Computed values

ScGe (001) on a Zn2PN3 (100) substrate | r²SCAN+rVV10 with HSE06 band edges (remark: this method failed a lab check: a barrier's change between two metals on one substrate) | electron barrier 2.11 eV | hole barrier 2.10 eV
KHgF3 (100)/Ge (100) junction | r²SCAN+rVV10 | work of separation 2.22 J/m² | shortest distance across 1.79 Å | interface dipole 0.222 eV
I-4 BAsO4(100) on F-43m InSb(100), fit 2 | r²SCAN+rVV10 | work of separation 0.601 J/m² | shortest distance across 2.04 Å | interface dipole 1.39 eV
vertical MoSeS/Bi2Te3 heterostructure of monolayers | HSE06 with r²SCAN's spin-orbit shift | computed upper sheet's gap 1.94 eV
cubic PbTiO3 (100)/MgAl2O4 (100) junction | r²SCAN+rVV10 | shortest distance across 1.84 Å
Sr2TiO4 (001)/GaAs (100), lattice match 2 | r²SCAN+rVV10 with HSE06 band edges | valence offset (film less substrate) -3.02 eV | conduction offset (film less substrate) -0.789 eV
TcCoGa intermetallic (I4mm) | r2SCAN | volume 12.7 Å³ per atom
zirconium nitride (Zr7N8) (P-1) | r2SCAN | density 6.57 g/cm³ | energy above competing phases 3 meV/atom | cohesive energy 7.09 eV/atom | states at Fermi level 0.23 per eV per atom
δ-NbN (100) on a SrSe (100) substrate | r²SCAN+rVV10 with HSE06 band edges (remark: this method failed a lab check: a barrier's change between two metals on one substrate) | electron barrier 0.608 eV | hole barrier 2.33 eV
NiSi2 (110) on an InGa3N4 (010) [wurtzite (11-20)] substrate | r²SCAN+rVV10 with HSE06 band edges (remark: this method failed a lab check: a barrier's change between two metals on one substrate) | electron barrier -0.0867 eV | hole barrier 2.27 eV
HfSeS on MoTeS | r²SCAN+rVV10 | binding energy 15.5 meV/Å² | spacing 3.31 Å | interface dipole -0.0291 eV
tetragonal HfO2 (101)/6H SiC (0001)B | r²SCAN+rVV10 with HSE06 band edges | valence offset (film less substrate) -1.99 eV | conduction offset (film less substrate) 1.40 eV
P-31m BaSb2O6(11-20) on P-4m2 InGaAs2(001) [zincblende (100)] | r²SCAN+rVV10 | work of separation 0.850 J/m² | shortest distance across 1.91 Å | interface dipole -0.322 eV
hexagonal BN (0001)/Ge (111) | r²SCAN+rVV10 with HSE06 band edges | valence offset (film less substrate) -2.71 eV | conduction offset (film less substrate) 2.13 eV
CoSi2 (111)/Na3OCl (100) junction | r²SCAN+rVV10 | shortest distance across 1.70 Å | interface dipole 2.73 eV
P-3m1 ZrS2(0001) on P63mc ZnO(0001)A | r²SCAN+rVV10 | work of separation 1.40 J/m² | shortest distance across 1.81 Å | interface dipole 0.586 eV
ZnGa2O4 (100)/tetragonal ZrO2 (001) | r²SCAN+rVV10 with HSE06 band edges | valence offset (film less substrate) -0.109 eV | conduction offset (film less substrate) -1.38 eV
W (110) in contact with W-terminated WC (0001) | r²SCAN+rVV10 | work of separation 6.63 J/m² | work of adhesion (at most twice the metal's surface energy) 6.63 J/m² | contact angle 46.0 degrees | spacing 2.34 Å
C2/m NbAs2(001) on Pnma SnS(100) | r²SCAN+rVV10 | shortest distance across 2.51 Å | interface dipole 0.572 eV
Na (110) in contact with Nb-terminated Nb2AlC (0001) | r²SCAN+rVV10 | work of separation 1.47 J/m² | work of adhesion (at most twice the metal's surface energy) 0.526 J/m² | contact angle 0 degrees | spacing 2.88 Å
R-3m RbLaO2(10-14) on Pnma BaCl2(001) | r²SCAN+rVV10 | work of separation 0.652 J/m² | shortest distance across 2.57 Å | interface dipole -1.15 eV
Ca(OH)2 on WS2 | HSE06 with r²SCAN's spin-orbit shift | computed lower sheet's gap 2.04 eV | computed upper sheet's gap 5.13 eV
RbF (100)/CaS (100) junction, lattice match 2 | r²SCAN+rVV10 | work of separation 0.299 J/m² | shortest distance across 2.29 Å | interface dipole -1.96 eV
ZnGa2O4 (111)/PtS (110) | r²SCAN+rVV10 with HSE06 band edges | valence offset (film less substrate) -1.72 eV | conduction offset (film less substrate) 1.13 eV